{"compound": "electron-induced dipolar dissociation (DD) of an isolated Zn(OSiH3) molecule into Zn⁺ and [SiH3O]⁻", "method": "ωB97M-V//ωB97X-D3(BJ)", "remark": "not checked against measurements", "thermochemical reaction threshold ΔE(0 K) [eV]": 8.26}
{"compound": "the reaction Al(CH3CH(CH2)CH3)3Cl* → Al(CH3CH(CH2)CH3)3* + Cl* on Al/Co-terminated CoAl(110)", "method": "harmonic transition-state theory on r2SCAN+rVV10//rev-vdW-DF2", "remark": "the same calculation in rev-vdW-DF2 missed its lab check on barriers; the program warned about an electronic state; the barrier may be too low, as DFT didn't follow the whole path; the slab's lower magnetic state isn't used", "base-10 logarithm of the forward reaction rate constant in s⁻¹ at 200 °C": 10.0, "base-10 logarithm of the forward reaction rate constant in s⁻¹ at 300 °C": 10.5, "base-10 logarithm of the forward reaction rate constant in s⁻¹ at 400 °C": 10.9, "log10 of the reverse reaction rate per site in s⁻¹ at unit coverages and 300 °C": 4.6}
{"compound": "N_O in amorphous In-Ga-Zn-O (In:Ga:Zn = 1:1:2)", "system": "O site with bond lengths of 1.97, 2.07 Å (O–Zn) and 2.13, 2.29 Å (O–In) before defect formation, εF at the CBM, μ = ½E(N2) and ½E(O2)", "method": "HSE06 hybrid DFT", "remark": "a learned potential made the glass; not checked against measurements, and a related check on crystals missed; a single hole may be bound too weakly; one site in one model", "formation energy at charge 0 [eV]": 4.88}
{"compound": "cubic LiNi2Si", "space_group": "Fm-3m", "method": "DFT (PBEsol)", "remark": "not checked against measurements", "electron-phonon coupling constant λ": 0.267, "transport electron-phonon coupling constant λtr": 0.291, "ω_log [meV]": 19.8}
{"compound": "N on O's site in amorphous InGaZnO4", "system": "at an O site originally bonded to Ga at 1.88 Å, Zn at 2.06 Å, Ga at 2.15 Å, In at 2.18 Å", "method": "DD-PBE0", "remark": "a learned potential made the glass; not checked against measurements, and a related check on crystals missed; a single hole may be bound too weakly; one site in one model; may include the glass's own relaxation; includes a lasting rearrangement of the glass", "(0/+1) donor level below the conduction band [eV]": 1.45, "(0/+1) donor level above the valence band [eV]": 1.85}
{"compound": "dissociation of CFI2⁻ into CI2 and F⁻ in the gas phase", "method": "ωB97M-V//ωB97X-D3(BJ)", "remark": "not checked against measurements", "energy of dissociation at 0 K [eV]": 3.51}
{"compound": "AlH(CH3)* dissociation to Al(CH3)* + H* on the Al3Sc(111) surface exposing both Al and Sc", "method": "harmonic transition-state theory on optB88-vdW//rev-vdW-DF2", "remark": "the same calculation in rev-vdW-DF2 missed its lab check on barriers; no saddle was found on the path", "base-10 logarithm of the forward reaction rate constant in s⁻¹ at 200 °C": 9.2, "base-10 logarithm of the forward reaction rate constant in s⁻¹ at 300 °C": 10.0, "base-10 logarithm of the forward reaction rate constant in s⁻¹ at 400 °C": 10.6, "log10 of the reverse reaction rate per site in s⁻¹ at unit coverages and 300 °C": 9.5}
{"compound": "clean (0001) surface of ruthenium", "system": "reaction Ru(dmbd)(CO)3 → Ru(dmbd)(CO)2* + CO* (Ru(dmbd)(CO)3 = tricarbonyl(2,3-dimethylbutadiene)ruthenium) at a full inhibitor layer of 3-hexyne (bound by hexyne → C6H9* + ½ H2; 3.2 per nm²), simulation cell cross-section 1.57 nm²", "method": "r2SCAN+rVV10", "remark": "not checked against measurements", "ΔETS (vs. separated reactants) [eV]": 1.40, "activation barrier from the adsorbed state [eV]": 1.90, "ΔE_rxn (separated reactants → adsorbed products) [eV]": -0.58}
{"compound": "a-SiO2 with a surface OH coverage of 4.1 per nm²", "system": "reaction [C4H7O2]* + MoO2Cl2 → Cl* + [C4H7O2]MoO2Cl at a full inhibitor layer of butanoic acid (bound by nPrCOOH + OH* → C4H7O2* + H2O; 3.4 per nm²), less one molecule per cell,, 1.45 nm² periodic slab, gas held at 10 Pa", "method": "transition-state theory on optB88-vdW//r2SCAN+rVV10", "remark": "not checked against measurements; from a constrained structure, not a true saddle; one patch of a glass that a learned potential made; the separated products may be too high; the slab has a lower form; with estimated vibrations", "log10(net TOF / s⁻¹) at 250 °C, without competing reactions": -7.4, "log10(net TOF / s⁻¹) at 400 °C, without competing reactions": -6.0, "log10(net TOF / s⁻¹) at 550 °C, without competing reactions": -5.0}
{"compound": "amorphous hydrogenated silicon nitride (SiN:H) with 20 atomic percent hydrogen (simulation cell Si44N62H26)", "system": "reaction Si-N + CH3OH → Si-OCH3 + H-N of one molecule with one Si-N bond, at one 1.79 Å bond picked for a low transition state and for a low product, with the attacked Si bonded to 1 H and 3 N, and the leaving N to 1 H and 2 Si at angles of 109° and 136° to the bond, with the molecule beside it, before it reacts", "method": "r2SCAN+rVV10", "remark": "the glass is a bond-switching model", "partial charge of the attacked silicon from Bader analysis [e]": 3.04, "atoms-in-molecules (AIM) net charge of the leaving nitrogen [e]": -1.90, "Bader charge of the molecule-derived O [e]": -1.34, "transferred-H Bader charge [e]": 0.66}
{"compound": "amorphous gallium zinc oxide with an atomic Ga:Zn ratio of 1:1", "system": "Ga atom (bonded to 4 O at 1.83 to 1.87 Å) (the lower in coupling of 2 such), sample 2, generated by quenching, no defect introduced", "method": "LAK on r2SCAN geometries", "remark": "such values missed their lab check; a learned potential made the glass", "⁷¹Ga C_Q [MHz]": -13.5}
{"compound": "wurtzite aluminum nitride", "space_group": "P6_3mc", "system": "Zr_Al center, ground-state configuration in each charge state", "method": "HSE06 hybrid DFT", "remark": "not checked against measurements", "(0/-1) charge transition level above the VBM at -1.5% hydrostatic volume change [eV]": 5.250, "(0/-1) charge transition level above the VBM at +1.5% hydrostatic volume change [eV]": 5.195, "(0/-1) charge transition level above the VBM at -2% biaxial strain in the (001) plane [eV]": 5.460, "(0/-1) charge transition level above the VBM at +2% biaxial strain in the (001) plane [eV]": 4.982, "thermodynamic transition level (0/-1) relative to the valence band maximum, uniaxial stress along [100] giving -1% strain, energetically preferred orientation [eV]": 5.288, "thermodynamic transition level (0/-1) relative to the valence band maximum, uniaxial stress along [100] giving +1% strain, energetically preferred orientation [eV]": 5.199}
{"compound": "TiN(111), with a full layer of O in the places of the next N, and H on one O in three", "system": "reaction O-H* + Ru(EtCp)(NC4H4) → O-Ru(EtCp)* + pyrrole (Ru(EtCp)(NC4H4) = (ethylcyclopentadienyl)(pyrrolyl)ruthenium), 0.93 nm² cell, gas at 10 Pa", "method": "transition-state theory on rev-vdW-DF2//r2SCAN+rVV10", "remark": "this method missed its lab check on sticking probabilities; a higher saddle may lie on the way; an unconfirmed saddle", "kB T² d ln k/dT for the reaction from the adsorbed state at 250 °C [eV]": 1.64, "log10 of the rate constant from the adsorbed state in s⁻¹ at 250 °C": -2.2, "log10 of the reactive sticking coefficient at 250 °C": -9.7}
{"compound": "amorphous In-Ga-Zn oxide (In:Ga:Zn = 3:1:2)", "system": "O atom (bonded to 2 In and 1 Ga; 3.13 Å from the defect) at an O vacancy holding one H (charge +1; as H on metal; the missing O was bonded to 1 In and 3 Zn; nearest metals Zn at 2.0 Å, In at 2.1 Å, Zn at 2.4 Å, Zn at 2.5 Å and Zn at 3.4 Å)", "method": "LAK on r2SCAN geometries", "remark": "such values missed their lab check; a learned potential made the glass", "C_Q (e²qQ/h) of ¹⁷O [MHz]": 4.90}
{"compound": "the aqueous cleavage of the Si-O bond of Si(OSiH3)3-OH (a cluster model of SiO2) by H3PO4", "system": "3 further explicit waters, etchant at 1 mol/L, associative path", "method": "PBE0-D3(BJ)/SMD//B3LYP-D4", "remark": "this method missed its lab check", "ΔG of the product complex vs. separated reactants (25 °C) [kJ mol⁻¹]": 5.7}
{"compound": "the aqueous cleavage of the Si-F bond of Si(OSiH3)2(OH)-F (a cluster model of fluorinated SiO2) by water (helped by HF)", "system": "3 further explicit waters, etchant at 1 mol/L, associative path", "method": "PBE0-D3(BJ)/SMD//B3LYP-D4", "remark": "this method missed its lab check", "Gibbs free energy barrier at 25 °C (largest rise from the reactants or any preceding minimum) [kJ mol⁻¹]": 77.8, "log10 of the per-bond transition state theory rate in s⁻¹ at 25 °C in 1 M etchant": -0.8}